Simulation summary

- amorphous Al2O3 surface with an OH density of 7.2 nm⁻², reaction GaCl3 → GaCl2* + Cl*, 1.11 nm² cell: r2SCAN+rVV10 (remark: one patch of a glass that a learned potential made; other bonds change too; the slab has a lower form) r(Ga–O) for the bond formed, product structure 1.97 angstrom, r(Cl–Al) for the bond formed, product structure 2.18 angstrom
- hydroxylated α-cristobalite SiO2(101) with 4.9 single silanols per nm², reaction O-GaEt2* + H2O → O-GaEt(OH)* + C2H6 (co-reactant's ligand exchange; following O-H* + GaEt3 → O-GaEt2* + C2H6; the grafted Ga is bonded to one O and one OH of the surface), 1.63 nm² cell: r2SCAN+rVV10 d_Ga-O (new bond, final state) 1.79 angstrom, d_H-O (new bond, final state) 0.99 angstrom